Within r2SCAN-D4//ωB97X-D3(BJ), the gas-phase ligand exchange Cu(dmap)2 + Al(CH3)3 → Cu(dmap)(CH3) + Al(dmap)(CH3)2 (dmap: 1-dimethylamino-2-propoxide) (remark: not checked against measurements) is found to have a reaction enthalpy at 298 K of -65.2 kJ/mol. Substitutional barium on the zirconium site in baddeleyite (zirconium oxide) (M_tot = 1 μ_B at q = +1, M_tot = 0 μ_B at q = 0) was studied in r2SCAN (remark: the same atoms are lower as another defect; from an extrapolated curve; such barriers missed their lab check, and real ones can be far lower), where its classical capture barrier from the configuration-coordinate curves (electron capture at charge +1) equals 1.15 eV and its Marcus capture barrier (electron capture at charge +1) equals 2.23 eV. Within r2SCAN+rVV10, a perovskite (SrZrO3)_8 cell with Bi occupying 2 of the Sr positions and 1 more left vacant (cell relaxed to zero stress, most favorable configuration found, in space group Pm) (remark: not checked against measurements) is found to have a share of O in the valence band edge of 0.81, a share of Bi in the valence band edge of 0.17, a share of Zr in the conduction band edge of 0.67, a share of Bi in the conduction band edge of 0.13, a share of O in the conduction band edge of 0.13 and a share of Sr in the conduction band edge of 0.07. Within rev-vdW-DF2, the reaction Ru(PhEt)(chd)* → Ru(chd)* + PhEt* on Ru(10-15) precovered with 11.8 H per nm² (1.69 nm² cell, PhEt: ethylbenzene, chd: 1,3-cyclohexadiene) (remark: this method missed its lab check on clean surfaces' barriers; the barrier may be too high, as the path starts above the reactants' lowest state; the clean surface's value is doubtful) is found to have an energy of the transition state less that on the clean surface, both relative to the gas of 2.04 eV. Within PBEsol on r2SCAN geometries, Be on Hf's site in amorphous Hf41Si11N48 (mean over sites) (remark: not checked against measurements; a learned potential made the glass; some hops don't start from their lowest state; only 2 sites gave a value; sites were chosen for an easy hop of the host's atom) is found to have a barrier to hop into a neighbouring Hf vacancy of 0.76 eV. Within rev-vdW-DF2, atomic N on the Si/Ti-terminated TiSi(210) surface (axes b < c < a, 1.0 N atoms/nm², most stable site) is found to have a largest displacement of a host atom of 0.18 Å and a strain energy of the host lattice of 0.30 eV. Substitutional nitrogen on the oxygen site complexed with an oxygen vacancy in zircon (ZrSiO4) (charge 0, spin 1/2, about Cs symmetry, nucleus: Zr with 6 O at 2.07 to 2.27 Å and 1 N at 2.12 Å, 3.06 Å from the atom with the most spin) was studied in PBEsol on HSE06 geometries (remark: this charge is never the stable one; the isotropic part is numerically unsure by about 3 MHz; the isotropic part lacks core polarization), where its isotropic ⁹¹Zr hyperfine coupling a equals 9.30 MHz. Within r2SCAN+rVV10//rev-vdW-DF2, the reaction Ni(tmeda)Cl2(g) + 2 AlH3(N(CH3)3)(g) → Ni(s) + 2 AlCl(g) + 2 N(CH3)3(g) + 2 C2H2(g) + 2 HCN(g) + 8 H2(g) (tmeda: tetramethylethylenediamine) (remark: this method missed its lab check, putting depositions too far uphill) is found to have an electronic reaction energy of 13.52 eV, a reaction free energy with each gas at 1 bar (200 °C) of 2.91 eV, a reaction free energy with each gas at 1 bar (300 °C) of 1.06 eV and a reaction free energy with each gas at 1 bar (400 °C) of -0.81 eV. Within r2SCAN+rVV10//rev-vdW-DF2, an adsorbed H atom on Ir(211) in the presence of preadsorbed ethylcyclopentadienyl (1.6 nm⁻²) (slab cell with a surface area of 1.82 nm²) (remark: the same calculation in rev-vdW-DF2 missed its lab check on clean surfaces; the clean surface's cell may differ in width) is found to have a change in adsorption energy from the clean surface (positive if weaker) of 0.00 eV. Within PBE0-D3(BJ)//ωB97X-D3(BJ), the gas-phase dissociative ionization e⁻ + Cu(nacnac)(SMe2) → Cu(nacnac) + Me2S⁺ + 2 e⁻ (nacnac: N,N'-dimethyl-2,4-pentanediiminato) (remark: not checked against measurements) is found to have a thermochemical threshold energy at 0 K of 9.46 eV. Within DD-PBE0 on r2SCAN geometries, an extra Mo atom in amorphous Sc2O3 (charge +4, Fermi level at mid-gap, mean over cells' lowest sites) (remark: not checked against measurements; a learned potential made the glass) is found to have a solution energy (against a free Mo atom) of -6.54 eV. Within RPBE//rev-vdW-DF2, the loss of one H atom from adsorbed H2O to the Mo(321) surface, leaving OH* and H*, at a chlorine precoverage of 7.2 atoms per nm² (slab cell with a surface area of 1.11 nm²) is found to have an activation barrier from the adsorbed reactant of 0.40 eV, a reverse activation barrier from the separately adsorbed products of 1.51 eV and an energy of the transition state less that on the clean surface, both relative to the gas of 0.25 eV. Within LAK ΔSCF on r2SCAN geometries, an O atom (neighbours Ga at 1.99 Å (which has 4 O), In at 2.16 Å (5 O), In at 2.20 Å (5 O), In at 2.28 Å (4 O); 3.99 Å from the defect) at an O vacancy (charge 0; the missing O was bonded to 3 In; nearest metals In at 1.7 Å, In at 2.0 Å, In at 2.2 Å, In at 3.2 Å and In at 3.3 Å) in amorphous In-Ga oxide (In:Ga = 2:1) (remark: not checked against measurements; a learned potential made the glass) is found to have a core-level O 1s binding-energy shift (relative to its element's mean in the defect-free film) of 0.52 eV. Within rev-vdW-DF2, the reaction Ru(C6H6)(chd)* → Ru(cyclo[CCHCHCHCHCH])(chd)* + H* on Al-terminated RuAl(100) precovered with 16.1 H per nm² (1.61 nm² cell, chd: 1,3-cyclohexadiene) (remark: this method missed its lab check on clean surfaces' barriers; the barrier may be too high, as the path starts above the reactants' lowest state; it binds differently on the clean surface) is found to have an energy of the transition state less that on the clean surface, both relative to the gas of -0.25 eV. a single interstitial K atom in a-TeO2 (q = +1 e, averaged over the simulation cells) was studied in RPA on r2SCAN's orbitals (remark: not checked against measurements; a learned potential made the glass; a lower path may be missing; from 1 of 2 cells), where its change from r2SCAN in the barrier to migrate 10 Å from its lowest site equals 0.01 eV. Within r2SCAN, an O atom (bonded to 1 In and 2 Zn; to 1 In and 3 Zn without the defect; 3.01 Å from the defect) at an O vacancy holding one H (charge +1; as H on metal; the missing O was bonded to 1 In and 3 Zn; nearest metals In at 1.8 Å, Zn at 2.1 Å, Zn at 2.2 Å, Zn at 2.2 Å and In at 3.3 Å) in amorphous In-Zn oxide (In:Zn = 1:3) (remark: such values missed their lab check; a learned potential made the glass) is found to have a quadrupole coupling C_Q of ¹⁷O of 4.38 MHz and a field-gradient asymmetry η of 0.32. wurtzite GaN with Ca on 16.7% of the cation sites and Zr on 16.7% of the cation sites ((0001) film at 0% biaxial strain, one quasi-random Ga32Ca8Zr8N48 cell, uniform polarization reversal through the layered hexagonal structure) was studied in r2SCAN+rVV10 (remark: this method missed its lab check; real films switch at far lower fields), where its intrinsic coercive field from the path's steepest slope (forward) equals 27.0 MV/cm and its intrinsic coercive field from the path's steepest slope (backward) equals 27.6 MV/cm. Interstitial O in V2AlC (P63/mmc) (most stable site, O next to 3 Al and 2 V, O taken from H2O with release of H2) was studied in r2SCAN (remark: not checked against measurements), where its solution energy (without zero-point energy) equals -0.85 eV and its solution energy (with zero-point energy) equals -1.06 eV. Within optB88-vdW//rev-vdW-DF2, the elementary step Hf(NH2)F4* + H* → Hf(NH2)F3* + HF* on Hf/N-terminated HfN(100) (remark: the same calculation in rev-vdW-DF2 missed its lab check; a much lower path may exist; the path's real top is probably higher; probably too high; only an estimate, as no saddle converged; a reactant or product has no intact minimum) is found to have an activation barrier from the separately adsorbed reactants of 4.38 eV. interstitial carbon (C) at the coincident interface between N-terminated wurtzite AlN(000-1) and NiAl(110) (interfacial solute density of one atom per 0.93 nm², 8:11 surface cells in coincidence at 12.4°, AlN side strained by 3.7% and -2.7%) was studied in PBEsol (remark: the same calculation in r2SCAN missed its lab check; an idealized interface, with no sites tried inside the AlN; the conductor would break within itself first; includes a transfer of charge that parted faces wouldn't have), where its Rice-Wang change in the work of separation per solute atom (negative if embrittling) (solute on the AlN fracture surface) equals -3.71 eV. Within HSE06 on r2SCAN+rVV10 geometries, layered hexagonal (held flat) AlN with Y on 8.33% of the cation sites (clamped to the wurtzite phase's (0001) plane at +3% biaxial strain, one quasi-random Al44Y4N48 cell) (remark: this method missed its lab check) is found to have a calculated band gap (counting any defect levels) of 3.90 eV. Substitutional iridium on the germanium site in ordered GeSe0.75S0.25 (P-1) (ordered alloy, Wyckoff position 2i with 1 S and 2 Se neighbors at an average distance of 2.53 Å) was studied in HSE06 (remark: a charge may not be stable), where its zero phonon line (electron capture at charge +1) equals 0.78 eV, its relaxation energy (electron capture at charge +1) equals 0.31 eV, its mean phonon energy (electron capture at charge +1) equals 22 meV, its lower bound on the Huang Rhys factor (electron capture at charge +1) equals 14.2, its classical barrier to nonradiative capture (electron capture at charge +1) equals 0.18 eV and its emission peak if radiative (electron capture at charge +1) equals 0.48 eV. The reaction SiH3Cl(g) → SiH2Cl* + H* (dissociative adsorption) at neighbouring atoms of two dimers in one row (bare Ge and bare Ge) on clean silicon (001) surface with a 2×1 reconstruction (in-plane supercell area 2.36 nm²) was studied in transition-state theory on rev-vdW-DF2//r2SCAN+rVV10 (remark: r2SCAN+rVV10 missed its lab check on barriers; a state with two lone dangling bonds may have a lower, spin-polarized form), where its log10 of the rate constant of crossing the barrier in s⁻¹ (from the adsorbed state, 800 °C) equals 8.7 and its log10 of the rate constant of crossing the barrier in s⁻¹ (from the adsorbed state, 1000 °C) equals 9.1. Within r2SCAN ΔSCF on r2SCAN+rVV10 geometries, a C atom (in C5H5; bonded to H and 2 C; C-C 1.41 to 1.45 Å; one of 2 alike) of the adsorbed product of the step MgCp2 → Mg(C5H5)* + C5H5* on unpassivated germanium (100) in the p(2×2) tilted-dimer structure (coverage = 0.78/nm2) (remark: not checked against measurements; the product may have lower forms) is found to have a core-level C 1s binding-energy shift (relative to C bonded to H, 2 C and Mg in gaseous MgCp2) of -0.61 eV, an initial-state part of the C 1s shift (relative to C bonded to H, 2 C and Mg in gaseous MgCp2) of 1.53 eV and a final-state (screening) part of the C 1s shift (relative to C bonded to H, 2 C and Mg in gaseous MgCp2) of -2.14 eV. SiHOCH(CH3)2 on Si/Ti-terminated Ti5Si3(0001) was studied in optB88-vdW//rev-vdW-DF2 (remark: the same calculation in rev-vdW-DF2 missed its lab check; the program warned about an electronic state), where its formation energy (against CH4(g), H2O(g), SiH4(g) and H2(g)) equals -0.64 eV. Within transition-state theory on r2SCAN+rVV10, a single Bi adatom on clean NiAl(110) (remark: this method missed its lab check on barriers) is found to have a rate per path of hopping in the easiest direction (25 °C) of 19000 s⁻¹, a rate per path of hopping in the easiest direction (100 °C) of 770000 s⁻¹, a rate per path of hopping in the easiest direction (250 °C) of 5.2e+07 s⁻¹ and a rate per path of hopping in the easiest direction (400 °C) of 5.3e+08 s⁻¹. A Zn atom (neighbours O at 1.99, 2.01 and 2.07 Å; H at 1.66 Å; nearest metal Zn at 2.88 Å; 1.66 Å from the defect) at interstitial H (charge -1; as H on metal; nearest metals Zn at 1.7 Å, Zn at 1.7 Å, Zn at 2.6 Å, Zn at 2.7 Å and Zn at 3.0 Å) in amorphous In-Ga-Zn oxide (In:Ga:Zn = 2:1:3) was studied in HSE06 on r2SCAN geometries (remark: such values missed their lab check; a learned potential made the glass; usually not the lowest form at this charge; includes a lasting rearrangement of the glass), where its quadrupole coupling C_Q of ⁶⁷Zn equals 20.6 MHz and its field-gradient asymmetry η equals 0.26. Substitutional fluorine on the oxygen site complexed with substitutional tin on the hafnium site in baddeleyite-type hafnium dioxide (charge 0, spin 1/2, on the O site with 3 Hf at a mean 2.08 Å, about C1 symmetry, nucleus: F with 2 Hf at 2.08 to 2.21 Å and 1 Sn at 2.34 Å, part of the defect, 2.34 Å from the atom with the most spin) was studied in r2SCAN on HSE06 geometries (remark: this charge is never the stable one; in a test radical the isotropic part was over 25% off the all-electron value), where its isotropic ¹⁹F hyperfine coupling a equals 522 MHz and its axial ¹⁹F hyperfine coupling b (A∥ = a + 2b) equals 56.3 MHz. interstitial hydrogen in amorphous indium hafnium zinc oxide (In:Hf:Zn = 3:1:2) (simulation cell of 145 atoms, sample ID 1) was studied in HSE06 (remark: a learned potential made the glass; the activation energy is too high, to judge by measurements on In-Ga-Zn oxides), where its long-range migration barrier from the deepest site (charge +1) equals 1.16 eV. Within RPBE, ZnTe (zinc telluride) (F-43m) (tensile axis ∥ [111], all other σij = 0) (remark: the same calculation in r2SCAN missed its lab check) is found to have an ideal tensile strength (first peak of the true stress) of 5.13 GPa. Within PBEsol ΔSCF on r2SCAN geometries, substitutional germanium on the aluminum site complexed with substitutional sulfur on the nitrogen site in 2H-aluminium nitride (charge -2, atom: Ge with 2 N at 2.01 to 2.46 Å, 1 S at 2.32 Å and 3 Al at 2.44 to 2.62 Å, part of the defect) (remark: such values missed their lab check) is found to have a core-level Ge 2p binding-energy shift (relative to Ge on Al's site at charge +1) of -4.15 eV. Within binary-encounter-Bethe (BEB) theory on G0W0 levels//ωB97X-D3(BJ), gaseous Te(tBu)Cl (name: (tert-butyl)chlorotellurium) (remark: not checked against measurements) is found to have an electron-impact ionization rate coefficient (Maxwellian electrons, kT = 2 eV) of 9.7e-16 m³/s, an electron-impact ionization rate coefficient (Maxwellian electrons, kT = 3 eV) of 6.3e-15 m³/s, an electron-impact ionization rate coefficient (Maxwellian electrons, kT = 5 eV) of 3.5e-14 m³/s and an electron-impact ionization rate coefficient (Maxwellian electrons, kT = 10 eV) of 1.6e-13 m³/s.